First-principles data

Q: What does HSE06 give for a Si<sub>Hf</sub>-Cu<sub>i</sub> pair in monoclinic HfO<sub>2</sub> (P2<sub>1</sub>/c, monoclinic) (charge +2, spin 1/2, about C1 symmetry, nucleus: O with 1 Cu at 1.92 Å and 3 Hf at 2.13 to 2.17 Å, 1.92 Å from the atom with the most spin)?
A: The net p spin on the atom (in its PAW sphere) is 0.060 electrons.